{"compound": "AlN", "system": "substitutional sodium on the aluminum site (Na_Al), charge +2, spin 1, about C3v symmetry, nucleus: N with 3 Al at 1.91 Å and 1 Na at 2.28 Å, 3.58 Å from the atom with the most spin", "method": "HSE06", "remark": "the ground state is unsure; may be spin-contaminated", "a_iso(¹⁴N) [MHz]": -9.27, "dipolar hyperfine coupling T of ¹⁴N (A∥ = A_iso + 2T) [MHz]": -17.1, "¹⁴N quadrupole coupling constant e²qQ/h [MHz]": 5.70, "asymmetry parameter η": 0.00, "spin-up minus spin-down electron count in the atom's Voronoi cell [electrons]": -0.733, "spin-up minus spin-down s occupation in the atom's PAW sphere [electrons]": -0.016}
{"compound": "planar-constrained hexagonal h-GaN with 16.7% of the cations replaced by Sr and 16.7% by Sn", "system": "cell and ions relaxed to zero stress, single Ga₃₂Sr₈Sn₈N₄₈ SQS cell", "method": "r2SCAN+rVV10", "cell volume normalized per cation site [Å³]": 26.18, "unit-cell c/a ratio": 1.400}